Computed values

According to r2SCAN+rVV10, tetrakis(dimethylamido)hafnium adsorbed on a full inhibitor layer of ethanethiol (bound by EtSH → C2H5S* + ½ H2; 6.1 per nm²) on Cu(111) (clean surface) (cell footprint 1.48 nm²) has a shortest distance from the molecule's H to an inhibitor's C of 2.76 Å, a height of the precursor's Hf relative to the undisturbed layer's topmost non-H atom of 4.2 Å and a Q_Bader(adsorbate) of 0.01 e. According to r2SCAN+rVV10, bis(ethylcyclopentadienyl)ruthenium adsorbed on a full inhibitor layer of aniline (bound by aniline → C6H6N* + ½ H2; 3.4 per nm²) on bare WC(0001), ending in W (0.88 nm² cell) (remark: crowded by its periodic images) has a shortest distance from the molecule's H to an inhibitor's C of 2.45 Å, a height of the precursor's Ru relative to the undisturbed layer's topmost non-H atom of 2.0 Å and a Q_Bader(adsorbate) of -0.03 e. According to r2SCAN+rVV10, tricarbonyl(2,3-dimethylbutadiene)ruthenium adsorbed on a full inhibitor layer of aniline (bound by aniline → C6H6N* + ½ H2; 4.5 per nm²) on pristine TiN(100) (cell footprint 1.78 nm²) (remark: its electronic state is in doubt) has a shortest distance from the molecule's H to an inhibitor's C of 2.64 Å, a height of the precursor's Ru relative to the undisturbed layer's topmost non-H atom of 3.8 Å and a Q_Bader(adsorbate) of -0.01 e.